Computed values

Al-site Si adjacent to an O vacancy in theta-Al₂O₃ (charge 0, spin 1/2, on the Al site with 4 O at a mean 1.77 Å and the O site with 3 Al at a mean 1.79 Å, about C1 symmetry, nucleus: O with 3 Al at 1.76 to 1.86 Å, 3.36 Å from the atom with the most spin) was studied in PBEsol on HSE06 geometries, where its isotropic ¹⁷O hyperfine constant A_iso equals -35.6 MHz, its ¹⁷O anisotropic hfi parameter (A∥ − a)/2 equals -2.29 MHz, its quadrupolar coupling constant χ of oxygen-17 equals 4.00 MHz and its integrated spin magnetization in the atom's Voronoi volume equals 0.022 electrons.

C-site N adjacent to a N interstitial defect in 4H-SiC [#186] (in its lowest form at each charge) was studied in r²SCAN (remark: the pair may not be bound; one charge would lose its carrier to a band; not checked against measurements), where its transition level ε(+2/+1) measured from the VBM equals -0.01 eV, its pressure coefficient of ε(+2/+1) − EV equals 4 meV/GPa and its pressure dependence of the (+2/+1) level depth below EC, d(EC − ET)/dP equals -1 meV/GPa.

Within GGA-PBEsol, a Mn-vacancy complex in fcc Ag (in the lowest form on its migration path) (remark: a rival form or path lies close; this method missed its lab check) is found to have a V_rel of -7.1 Å^3.

Within TASK, an O monovacancy near the interface of Al₂O₃-capped, As-terminated In₀.₅Ga₀.₅As(001) (1.8 Å into the amorphous Al2O3 from interface 1, the upper As-terminated (001) face of In0.5Ga0.5As against Al2O3) (remark: one site in one model; one charge is only metastable; the same calculation in HSE06 missed its lab check) is found to have a thermodynamic charge transition level ε(0/-1) referenced to the In₀.₅Ga₀.₅As valence band maximum of 1.14 eV, a thermodynamic charge transition level ε(0/-2) referenced to the In₀.₅Ga₀.₅As valence band maximum of 1.10 eV and a thermodynamic charge transition level ε(-1/-2) referenced to the In₀.₅Ga₀.₅As valence band maximum of 1.05 eV.

Within rev-vdW-DF2, the reaction Si2H6* → 2 SiH3* on Si-terminated PtSi(011) (axes b < a < c) precovered with 3.8 CH2CHCH2 per nm² (1.58 nm² cell) (remark: the barrier may be too high, as the path starts above the reactants' lowest state) is found to have a breaking Si–Si bond length in the transition state of 2.54 angstrom, an abs(ν_imag) at the TS, rigid slab of 212 cm-1, a Q_ads^TS (Bader, net) of -0.01 e and a ΔZPE‡ (forward) of -0.02 eV.

the gas-phase dissociation CoCp(PF3) → CoCp + PF3 was studied in ωB97M-V//ωB97X-D3(BJ) (remark: not checked against measurements), where its dissociation energy at 0 K equals 1.67 eV.

vacancy-compensated Be-doped Pca2₁ Hf₀.₅Zr₀.₅O₂, Be on 3.12% of cation sites and vacancies on 1.56% of O sites ((001) film at -2% biaxial strain, one quasi-random Zr16Hf15BeO63 cell, uniform polarization reversal with the polar and spacer layers swapping roles) was studied in r2SCAN+rVV10 (remark: not checked against measurements), where its energy barrier for polarization reversal equals 57.9 meV per formula unit, its energy of the switched state relative to the initial state, with the dopant sites unchanged equals 13.1 meV per formula unit and its switched charge density along c divided by two (Ps) equals 53.6 μC/cm².

Within rev-vdW-DF2, the breakup of surface-bound SiBr₂I into an adsorbed SiBr₂ fragment and one iodine adatom on the scandium/silicon-terminated (010) face of ScSi (c the shortest axis, b the longest) (remark: this method missed its lab check; the saddle is mainly another motion than the bond's breaking; further bonds break past the saddle) is found to have an activation energy from the adsorbed reactant of 0.12 eV.

A freestanding 0.67-nm-thick (010)-oriented thin film of orthorhombic NiSi [#62] (4 atomic layers, with 3.5 Cl atoms/nm² adsorbed in an ordered layer on the top face) was studied in RPBE on rescaled r2SCAN geometries (remark: not checked against measurements), where its [E(slab + n Cl) − E(slab) − (n/2) E(Cl₂)]/n without ZPE equals -1.92 eV.

Within HSE06, Si on a lattice site adjacent to interstitial C in cubic diamond (C) (charge +1, spin 1/2, about Cs symmetry, nucleus: C with 4 C at 1.36 to 1.54 Å, 2.31 Å from the atom with the most spin) is found to have an A(¹³C) principal value (smallest in magnitude) of 31.2 MHz, an A(¹³C) principal value (second largest in magnitude) of 31.7 MHz, a principal ¹³C hyperfine coupling constant of largest magnitude of 41.5 MHz and a core contribution to A_iso(¹³C) of -2.28 MHz.

the reaction H2O* → OH* + H* on Ru(0001) precovered with 1.3 dmpd per nm² (1.59 nm² cell, dmpd: 2,4-dimethylpentadienyl) was studied in optB88-vdW//rev-vdW-DF2 (remark: not checked against measurements), where its energy change of the surface reaction, each species adsorbed on its own equals -0.43 eV.

O-site N adjacent to an O vacancy in monoclinic Ga₂O₃ (on the O site with 4 Ga neighbours at a mean 2.01 Å and the O site with 3 Ga neighbours at a mean 1.87 Å, net spin 1 μB at charge +2 and 0 μB at charge +1, in a metastable form at charge +1) was studied in HISS (remark: such values missed their lab check), where its spectral width of the emission at T = 0 K (e⁻ capture, initial q = +2) equals 0.57 eV.